DFT results

Compound, Symmetry, expt., Method, Energy of formation [eV/atom]
InMoN₂, R3̄m, -, MACE-MPA-0 (machine-learned potential), 0.1
Pt₄Cd₃Al, I4/mmm, -, SevenNet-0 (machine-learned potential), -0.5
HgTe, P4₂/mnm, "HgTe (F-43m): formation enthalpy -7.6 kcal/mol, or -0.165 eV/atom (298 K)", r2SCAN, -0.1
La₂Rh₃Al, R3̄m, -, HSE06, -1.0